At the DFT (r2SCAN) level, Ag4InY (Cmmm) shows a formation energy of -0.2 eV/atom.
At the HSE06+D3(BJ) level, Br6HfV (P-31m) (spin spiral with a rotation angle of 120°) shows a largest spin moment on one atom of 2.572 μB and an energy relative to the parallel start of -18.65 meV per V atom.
According to r2SCAN+D3(BJ), GaS (R-3m) (+2% equibiaxial strain in (10-10), other strain components zero) has a hole mass (harmonic mean over directions) of 0.522 m_e, an energy relative to the unstrained cell of 4.093 meV/atom and a mean in-plane stress, positive in tension of 1.550 GPa.
According to DFT (r2SCAN), InAl11O17 (P63/mmc) (+2% biaxial strain in the (10-10) plane) has a volume of 11 Å³/atom.
According to DFT (PBEsol), ordered Cd0.5Hg0.25Zn0.25S (Pm) (+3% (001) biaxial strain) has an electron effective mass of 0.09 m_e.
At the revTPSS level, ordered Ga0.2Al0.8As0.2Sb0.8 (Imm2) (at 2 GPa) shows a hole mass (harmonic mean over directions) of 0.184 m_e.
According to hybrid DFT (HSE06), ordered Pb2SnSe0.5Te2.5 (P3m1) (remark: doubtful) has an electron effective mass of 0.13 m_e.
At the mTASK level, Cs3Nb2S11 (C2/c) shows a theoretical smallest direct gap of 2.304 eV.
According to PET-OMat-S (machine-learned potential), GaNi2Y4Zn (R-3m) has an elastic constant C44 of 25.57 GPa, a Poisson's ratio (Hill average) of 0.341, a longitudinal speed of sound in a polycrystal of 4.182 km/s, a transverse speed of sound in a polycrystal of 2.054 km/s and an elastic Debye temperature of 248.6 K.
At the PBEsol+D3(BJ) level, antifluorite CMg2 (-1.5% (001) biaxial strain) shows a volume of 12 Å³/atom.
At the BEEF-vdW level, Rh7Al (Fm-3m) shows a density of states within about 0.2 eV of the Fermi level of 1.087 states/eV per atom, a shear modulus (Hill average) of 127.9 GPa, a Young's modulus (Hill average) of 322.6 GPa, an elastic constant C11 of 340.6 GPa, an elastic constant C12 of 166.7 GPa and an elastic constant C44 of 165.7 GPa.
According to DFT (r2SCAN), GeK2PbSnTe4 (Cm) (remark: doubtful: two programs disagree under PBEsol) has an extinction coefficient at 589 nm of 1.235.
According to rVV10, C16H22Br6F2N2Sn (P-1) has a formation energy of -0.4 eV/atom.
According to GFN1-xTB (tight binding), ordered Sn0.5Ge0.5 (P6_3mc) has a volume of 28 Å³/atom.
At the r2SCAN+rVV10 level, Mo2Se2Te4V (P3m1) (+2% (0001) biaxial strain) shows a strain normal to the (0001) plane of -2.402 %.
According to PET-MAD-S 1.6 (machine-learned potential), F6HfInNa (P312) (+3% equibiaxial strain in (10-10), other strain components zero) has an energy relative to the unstrained cell of 4.858 meV/atom and a mean in-plane stress, positive in tension of 1.250 GPa.
At the DFT (PBEsol) level, ordered CsZnSb0.5P0.5 (P-6m2) (ordered, space group P-6m2, 0% unlike pairs) shows a theoretical band gap of 0.0 eV.
At the DFT (r2SCAN) level, AgF6LiNa (P-31c) shows a formation energy of -1.9 eV/atom.
According to DFT (PBEsol), AuH2LiS2 (Pm) (at 12 GPa) has an electron effective mass of 0.35 m_e.
According to PBE+U, CsF6K2Ni (P-1) has a magnetic moment of 0.1 μB/atom.
According to HSE06+D3(BJ), As2S2Se (R-3m) has a theoretical smallest direct gap of 1.230 eV.
At the rev-vdW-DF2 level, BiSbSe2Te (P3m1) shows a formation energy of -0.3 eV/atom.
At the DFT (r2SCAN) level, ordered Mg0.25Hg0.25Zn0.5Te (Amm2) (+2% (010) biaxial strain) shows an energy relative to the unstrained cell of 6.224 meV/atom and a mean in-plane stress, positive in tension of 1.599 GPa.
According to hybrid DFT (HSE06), ordered Sr2AsCl0.5Br0.5 (P-1) (ordered, space group P-1) has a density of 3.929 g/cm³, a mean distance to the nearest neighbour of 3.121 Å, a lattice constant a of 8.992 Å, a lattice constant b of 8.991 Å and a lattice constant c of 11.93 Å.